Compound	Symmetry	Case	Theory	Result
SrMnZr2O6	R3	-	r2SCAN+U	magnetic moment per atom 0.0 μB/atom
Ta9Ir2Cu	P-3c1	(20-21) surface	DFT-r2SCAN	surface energy σ 3.0 J/m²
Ag2Cu4O4(SeO3)	P-1	-	r2SCAN+rVV10	ρ_calc 6.40 g cm⁻³; energy of cohesion 3.93 eV atom⁻¹
La3Mn2N6	I4/mmm	(001)-oriented surface	DFT-r2SCAN	work function Φ 2.9 eV
Fe4Mo3O14	P4_2/mcm	-	r2SCAN+U	noncollinear stabilization energy relative to the most stable collinear configuration 5.0 meV per magnetic atom; energy gain of noncollinear order at fixed geometry 7.2 meV per magnetic atom; noncoplanar stabilization energy relative to the most stable coplanar or collinear spin configuration 0.0 meV per magnetic atom; energy gain of the lowest magnetic state found (collinear or noncollinear) over the trial's own order 5.0 meV per magnetic atom; relative spin angle θ for the closest neighbors that are not collinear 107 deg; net magnetic moment per magnetic atom with unconstrained spin directions 1.01 Bohr magnetons
Sc4As2S3	P-1	-	r2SCAN+rVV10	ΔH_f -1.9 eV atom⁻¹
CuZn2AlTe4	I-42m	-	r2SCAN+rVV10	rigidity modulus 26 GPa; Young's modulus (Y) 68 GPa
Co8Ga	I4/mmm	-	DFT-r2SCAN	K_0 197 GPa
Bi3SbTe6	P2_1/m	-	G0W0 from r2SCAN (with r2SCAN's spin-orbit coupling added)	theoretical spin-orbit-corrected G0W0 minimum direct gap 0.64 eV; theoretical difference between the direct and fundamental band gaps (G0W0+SOC) 0.03 eV
NbMo2Mn2C	P41212	-	DFT-r2SCAN	magnetic moment per atom 0.0 μB/atom
TlSbS2	R-3m	(10-14) surface	r2SCAN+rVV10	ionisation energy 4.4 eV
Cd3SeS2	P-3m1	-	r2SCAN+rVV10	rigidity modulus 39 GPa; Young's modulus (Y) 100 GPa